First-principles data

## Bi2Sn2Te5 in P-3m1, trigonal
r2SCAN meta-GGA results
density: 6.88 g/cm^3
E_hull (compound itself excluded from the hull): 2 meV/atom
E_coh per atom: 2.76 eV per atom

## TlGeI2Cl in Pc, monoclinic
r²SCAN+rVV10 results
density: 5.21 g/cm^3
E_hull (compound itself excluded from the hull): 38 meV/atom
E_coh per atom: 2.78 eV per atom

## TaNbTe4 in P2/m, monoclinic
DFT-LDA results
density: 8.70 g/cm^3
total density of states (TDOS) at E_F: 0.66 per eV per atom

## AgBiSe2 in I4_1/amd, tetragonal
r²SCAN+rVV10 results
density: 8.03 g/cm^3
E_hull (compound itself excluded from the hull): 46 meV/atom
E_coh per atom: 3.06 eV per atom
experimental value: AgBiSe2 (P-3m1): density 7.95 g/cm³ (300 K, X-ray density)

## LiPt2Zn in P4/mmm, tetragonal
DFT (PBEsol) results
density: 14.66 g/cm^3
total density of states (TDOS) at E_F: 0.28 per eV per atom

## MgIn2 in I4_1/amd, tetragonal
r2SCAN meta-GGA results
density: 5.91 g/cm^3
E_hull (compound itself excluded from the hull): 18 meV/atom
E_coh per atom: 2.26 eV per atom
total density of states (TDOS) at E_F: 0.38 per eV per atom

## inverse spinel MgIn2S4 in Imma, orthorhombic
r²SCAN+rVV10 results
density: 4.12 g/cm^3
E_coh per atom: 3.83 eV per atom
experimental value: MgIn2S4 (spinel, Fd-3m): density 4.132 g/cm³ (X-ray density)

## KPtSc2Te6 in R-3m, rhombohedral
rev-vdW-DF2 results
density: 6.28 g/cm^3
E_hull (compound itself excluded from the hull): 16 meV/atom
total density of states (TDOS) at E_F: 0.25 per eV per atom